SrZrO2S in P4mm, No. 99 by DFT-LDA → volume 17.5 Å³/atom
TaRh2 in Cmcm, -1.2% biaxial strain in the (010) plane by DFT (PBEsol) (remark: without LO-TO splitting) → highest zone-center phonon frequency 236 cm-1
HfRu2P2 in I4/mmm by HSE06 hybrid DFT → density of states within about 0.2 eV of the Fermi level 0.261 states/eV per atom
FeCu2Al4 in I4/mmm, No. 139 by DFT (PBEsol) → elastic constant C33 223.3 GPa, elastic constant C44 88.22 GPa, Poisson's ratio (Hill average) 0.257, longitudinal speed of sound in a polycrystal 6.752 km/s, transverse speed of sound in a polycrystal 3.863 km/s, elastic Debye temperature 534.5 K
ordered Nb0.5Ta0.5C in R-3m, No. 166 by r2SCAN-L → volume 11.3 Å³/atom
RbClF in I4/mmm, No. 139 by PET-MAD-S 1.6 (machine-learned potential) → lowest optical phonon at the zone centre (negative if imaginary) 44.70 cm⁻¹
AuPt in P-6m2, No. 187 by PET-OMat-S (machine-learned potential) (remark: without LO-TO splitting) → highest zone-center phonon frequency 124 cm-1
Ca4PbTeSe4 in I4/m by r2SCAN+rVV10 → formation energy -1.91 eV/atom
SrBaSi in P42/mmc, No. 131 by vdW-DF3-opt1 → volume 38.1 Å³/atom
Sr2CuO4 in I4/mmm, No. 139 by WC → density of states within about 0.2 eV of the Fermi level 0.603 states/eV per atom
ZnAlBO4 in I-4, No. 82 by SevenNet-0 (machine-learned potential) → bulk modulus 138 GPa
AgLaPtAu in R3m, No. 160 by DFT (PBEsol) → density of states within about 0.2 eV of the Fermi level 0.366 states/eV per atom, mean Fermi velocity 5.982 10⁵ m/s, shear modulus (Hill average) 27.70 GPa, Young's modulus (Hill average) 75.83 GPa, elastic constant C11 153.6 GPa, elastic constant C12 92.50 GPa
sphalerite-type cadmium telluride, under biaxial strain of +2% in the (110) plane by DFT-LDA → energy relative to the unstrained cell 5.953 meV/atom, mean in-plane stress, positive in tension 1.414 GPa
NbVAl in Imma, No. 74 by DFT (PBEsol) → bulk modulus 170 GPa
NaCaCoH6 in F-43m, No. 216 by r2SCAN meta-GGA (remark: without LO-TO splitting) → highest zone-center phonon frequency 1878 cm-1
YScCTe in P-6m2, on the lattice of YScCSe by r2SCAN meta-GGA → density of states within about 0.2 eV of the Fermi level 0.128 states/eV per atom